First-principles data

ScBC in P63/mmc | r2SCAN, quasi-harmonic to first order | r²SCAN orientation-averaged coefficient of linear thermal expansion at 300 K: 5.9 ×10⁻⁶ K⁻¹ | r²SCAN mean coefficient of linear thermal expansion (CLTE) between 300 and 1000 K: 8.1 ×10⁻⁶ K⁻¹ | Grüneisen γ (300 K, r²SCAN): 1.38 | linear thermal expansion coefficient along the a axis at 300 K (r2SCAN): 4.5 ×10⁻⁶ K⁻¹ | coefficient of thermal expansion αb in the b direction at 300 K calculated with r2SCAN: 4.5 ×10⁻⁶ K⁻¹ | thermal expansion coefficient along the c axis at 300 K calculated with r2SCAN: 8.7 ×10⁻⁶ K⁻¹
LuScPtZn in P4/nmm | r2SCAN, quasi-harmonic to first order | r²SCAN orientation-averaged coefficient of linear thermal expansion at 300 K: 13.1 ×10⁻⁶ K⁻¹ | r²SCAN mean coefficient of linear thermal expansion (CLTE) between 300 and 1000 K: 13.5 ×10⁻⁶ K⁻¹ | Grüneisen γ (300 K, r²SCAN): 2.01